bcc K, (310) surface plane by DFT (r2SCAN) → work function 2.2 eV [expt.: K (Im-3m): work function = 2.2 eV (value at 0 K)]
FeV2Se5 (Cmcm), (010) surface by r²SCAN+rVV10 → work function 5.6 eV
Ba2PtSb2 (C2/m, No. 12), (20-1) surface plane by DFT-PBEsol → work function 3.2 eV
YCoGe (Pnma, No. 62), (101) surface plane by DFT (r2SCAN) → work function 3.0 eV
CuHf6N4 (Cmcm), (130) surface by DFT (r2SCAN) → work function 3.3 eV
Pt8Al (I4/mmm, No. 139), (411) surface plane by DFT (r2SCAN) → work function 5.4 eV
Sc6Te2Se (C2/m, No. 12), (310) surface plane by r²SCAN+rVV10 → work function 3.4 eV
CoAs (P63/mmc, No. 194), (20-21) surface plane by DFT (r2SCAN) → work function 4.8 eV
Hf4BN2 (Cmcm, No. 63), (012) surface plane by DFT-PBEsol → work function 4.2 eV
Cu3HgTe2 (C2/m, No. 12), (001) surface plane by r²SCAN+rVV10 → work function 5.0 eV
ZrNbSb (Pnma, No. 62), (101) surface plane by DFT (r2SCAN) → work function 3.7 eV
Sc5Pb3 (P63/mcm), (0001) surface by r²SCAN+rVV10 → work function 3.0 eV
Ti2BN (Cmcm, No. 63), (111) surface plane by DFT (r2SCAN) → work function 3.6 eV
HfZr4O (C2/c, No. 15), (100) surface plane by r²SCAN+rVV10 → work function 3.6 eV
ScTiGe4 (Amm2), (110) surface by r²SCAN+rVV10 → work function 4.2 eV
Mn5Ga (C2/m), (111) surface by DFT (r2SCAN) → work function 3.8 eV
Hf3PdC (Cmcm, No. 63), (011) surface plane by DFT (r2SCAN) → work function 3.8 eV
SrPd2Zn3 (P6/mmm, No. 191), (21-30) surface plane by DFT (r2SCAN) → work function 3.2 eV
L12 Cu3Ag (Pm-3m), (110) surface by DFT (r2SCAN) → work function 4.5 eV
Hf2Ti3Ga4 (P21/c, No. 14), (001) surface plane by DFT (r2SCAN) → work function 4.0 eV
Re2Al (I4/mmm, No. 139), (110) surface plane by DFT (r2SCAN) → work function 4.7 eV
Sc2Ta3Ge4 (P21/c, No. 14), (110) surface plane by DFT (r2SCAN) → work function 3.5 eV
LaPd3Pt2 (Cmmm), (201) surface by DFT (LDA) → work function 4.8 eV
L21 Au2ZrIn, (111) surface plane by r²SCAN+rVV10 → work function 4.7 eV